[HSE06 on r²SCAN geometries] amorphous InGaZnO_x (In/Ga/Zn molar ratio 3/1/2), Zn atom (bonded to 5 O; to 4 O without the defect; 2.51 Å from the defect) at interstitial H (charge -1; as a hydroxyl; nearest metals Zn at 2.4 Å, Zn at 2.5 Å, Ga at 2.9 Å, Ga at 3.2 Å and In at 3.3 Å) (remark: such values missed their lab check; a learned potential made the glass; it may ionize in a larger cell; metals trap two of the electrons, and in HSE06 such forms are almost never as stable as charge +1; includes a lasting rearrangement of the glass): quadrupole coupling C_Q of ⁶⁷Zn = 25.4 MHz
[DD-r²SCAN] 4H-SiC, F_{C}-C_{Si} pair, Si_h–C_k site pair, total magnetization 0 μ_B (q = +1) and 1 μ_B (q = 0) (remark: may be a broken-symmetry spin state; the carrier changes its orbital on the way; one vibration describes it poorly; such barriers missed their lab check, and real ones can be far lower): Marcus capture barrier (hole capture at charge 0) = 0.59 eV
[r2SCAN meta-GGA] MoSi2 (I4/mmm, #139), substitutional vanadium on the Mo site: Bader charge of V = 0.83 e, magnetic moment of V = 0 μB, relaxation volume = -2.5 Å³, shortest V-Si distance = 2.56 Å, shortest V-Mo distance = 3.21 Å
[rev-vdW-DF2] α-cristobalite SiO2(101) with a single-silanol density of 4.9 nm⁻², band of the bend of OH bonded to Si (mixed with the Si-O stretch of OH bonded to Si; the higher in wavenumber of 2 such; one mode per cell) at the reacting site before the step O-HfCl3* + tBuOH → O-HfCl2(OtBu)* + HCl (earlier: HfCl4 binds at O-H and loses Cl as HCl), cell area 1.6 nm² (remark: not checked against measurements): infrared intensity (per cell, field normal to the surface) = 63 km/mol
[DFT-LDA] Ba:Hf0.5Zr0.5O2 in the antipolar Pbca phase, 3.12 cation% Ba, with compensating V_O on 1.56% of O sites, epitaxially strained to the (001) plane of the polar phase at +2% biaxial strain, in its own lowest-energy orientation, single Zr16Hf15BaO63 SQS (remark: not checked against measurements): shortest edge of the pseudocubic cell = 4.902 Å, middle edge of the pseudocubic cell = 5.099 Å, longest edge of the pseudocubic cell = 5.321 Å
[HSE06 hybrid DFT] m-HfO2, Os_{Hf}, charge +2, spin 1, about C1 symmetry, nucleus: O with 1 Os at 1.97 Å and 2 Hf at 2.12 Å, 1.97 Å from the atom with the most spin: net p spin on the atom (in its PAW sphere) = 0.033 electrons
[r2SCAN meta-GGA] Mn substituting for Si at the coincidence interface of B20 CoSi(001) with Ti-terminated TiN(111), 1.15 nm² of interface per solute atom, surface cell ratio 6:15, relative rotation 0°, residual TiN strain 1.5% / -2.4% (remark: this method missed its lab check; an idealized interface, with no sites tried inside the TiN; r2SCAN probably overstates its magnetism; the host has moments that may be an artifact; the interface was relaxed in a higher electronic state; the conductor would break within itself first): Rice-Wang change in the work of separation per solute atom (negative if embrittling) (solute on the CoSi fracture surface) = 0.47 eV, change in the work of separation per area (solute on the CoSi fracture surface) = 0.07 J/m²
[ωB97M-V/SMD//B3LYP-D4] reaction HF + SiH2(OH)(GeH3) → SiHF(OH)(GeH3) + H2 in aqueous solution, purely implicit solvation in pure water, undissociated molecules at 1 M (remark: checked against only a few measurements; the continuum hydrates HF too weakly): Gibbs energy of reaction at 25 °C = -114.1 kJ/mol, electronic energy of reaction = -111.5 kJ/mol
[ωB97M-V//r²SCAN+rVV10] fluorine-terminated rutile SnO2(110) at 9.3 F nm⁻², reaction Sn* + 4 F* + 4 HCOOH(g) → Sn vacancy + Sn(HCOO)4(g) + 4 HF(g) at a top Sn atom (originally bonded to 5 O and 1 F), 1.29 nm² surface cell (remark: r2SCAN+rVV10 missed its lab check on which materials etch; sensitive to the slab's thickness): overall reaction energy per atom removed = 5.58 eV
[HSE06 hybrid DFT] β-Ga2O3 (C2/m, #12), Mg_{Ga}-Mg_{Ga} pair, charge 0, spin 1, on the Ga site with 4 O at a mean 1.84 Å and the Ga site with 6 O at a mean 2.00 Å, about C1 symmetry, nucleus: Ga with 4 O at 1.82 to 1.88 Å, 1.88 Å from the atom with the most spin (remark: the isotropic part lacks core polarization): isotropic ⁶⁹Ga hyperfine coupling a = -38.3 MHz, axial ⁶⁹Ga hyperfine coupling b (A∥ = a + 2b) = -0.57 MHz
[rev-vdW-DF2//r²SCAN+rVV10] CF2 on graphite(0001), associative (non-dissociative) adsorption at 0.77 nm⁻² (remark: not checked against measurements): adsorption energy (negative if bound) = -0.19 eV
[TASK] O vacancy with 2 N in place of 2 O beside it near the interface of amorphous Al2O3 on β-Ga2O3(-201), 1.1 Å deep in a-Al2O3, measured from interface 1 (remark: one site in one model; shallow levels aren't counted; involves a charge at which two N have bonded as N2 or its anion; the defect moves or rebonds away from this site; includes a wider rearrangement of the stack): stable charge with the Fermi level at the VBM of β-Ga2O3 = 2 e, stable charge with the Fermi level at the CBM of β-Ga2O3 = 0.00 e